First-principles data

When ordered Al0.25In0.75 [P6_3/mmc] is calculated with PET-MAD-S 1.6 (machine-learned potential), the volume is 24 Å³/atom. We ran EAM (force field) on Cu2Pt5Pd [I4/mmm] and found that its speed of sound (shear waves, polycrystal) is 2.008 km s⁻¹ and its ΘD (elastic) is 280.4 K. When PbTiAlSnO6 [Pm] is calculated with SevenNet-l3i5 (machine-learned potential), the highest phonon frequency at q = 0 for the cell used in the calculation is 801.8 cm-1. When Li6SbO5I [F-43m] is calculated with SevenNet-l3i5 (machine-learned potential) (remark: without LO-TO splitting), the ω_max(Γ) is 717 cm-1.